First-principles data

DFT (r2SCAN) gives Cs2Ag2F13 (#2) a highest magnetic moment on any atom of 0.79 Bohr magnetons, a magnetization of 0.04 T and a lowest energy among non-FM spin configurations, referenced to FM of 0.0 meV per magnetic atom.
r²SCAN+U predicts that thallium nickelate (TlNiO3) (#14) has a highest magnetic moment on any atom of 1.55 Bohr magnetons, a magnetization of 0.22 T and a lowest energy among non-FM spin configurations, referenced to FM of 18 meV per magnetic atom.
r²SCAN+U predicts that gamma-LiV2O5 has a highest magnetic moment on any atom of 0.63 Bohr magnetons, a magnetization of 0.00 T and a lowest energy among non-FM spin configurations, referenced to FM of -5 meV per magnetic atom.
r²SCAN+U predicts that Fe2CrO6 (#5) has a highest magnetic moment on any atom of 3.56 Bohr magnetons, a magnetization of 0.00 T and a lowest energy among non-FM spin configurations, referenced to FM of -289 meV per magnetic atom.